First-principles data

Formula, Theory, Remark, Result
Ta(CH3OH)(CH3O)2(NH2)_ad on N-term. ε-TaN(10-11), optB88-vdW//rev-vdW-DF2, the same calculation in rev-vdW-DF2 missed its lab check, "formation energy relative to Ta(s), CH4(g), H2O(g), NH3(g) and H2(g) -2.79 eV"
Rh(CH2CHCCH2)Cp adsorbed on Rh(211), RPBE//rev-vdW-DF2, the same calculation in rev-vdW-DF2 missed its lab check, "energy of formation from Rh(s), CH4(g) and H2(g) 10.26 eV"
CHCC adsorbed on Si-terminated IrSi(011) (axes b < a < c), r2SCAN+rVV10//rev-vdW-DF2, the same calculation in rev-vdW-DF2 missed its lab check, ΔEf [CH4(g)/H2(g) reference] 5.62 eV
CCCCC on the (10-15) surface of ruthenium, RPBE//rev-vdW-DF2, the same calculation in rev-vdW-DF2 missed its lab check, ΔEf [CH4(g)/H2(g) reference] 8.42 eV